Simulation summary

PBEsol on r2SCAN+rVV10 geometries gives an unsupported 6-cation-layer ZrO2 (001) slab cleaved from the monoclinic P21/c phase (2×1 cell, bare, doped with 1 Be for Zr and 1 O vacancy per 54 Å² cell, dopants in the outermost cation layer) (remark: the same calculation in r2SCAN+rVV10 missed its lab check; the doped film is only metastable with the dopants in the middle) a segregation energy of beryllium relative to the middle of the film, negative if favourable of -1.695 eV per Be.

one-shot HSE06 on r2SCAN+rVV10 orbitals and geometries predicts that a free-standing (100) film of 6 cation layers cut from polar orthorhombic (Pca21) HfO2 (polar axis c, 1×2 cell, bare, doped with 1 Be for Hf and 1 O vacancy per 51 Å² cell, dopants in the second cation layer) (remark: the same calculation in r2SCAN+rVV10 missed its lab check; the doped film is only metastable with the dopants in the middle; includes a rearrangement of a face with the dopants in the middle) has a segregation energy of beryllium relative to the middle of the film, negative if favourable of -0.788 eV per Be.